DFT results

r2SCAN meta-GGA run on Pd5Ag4 (I4/mmm) finished: volume = 15.9 Å³ per atom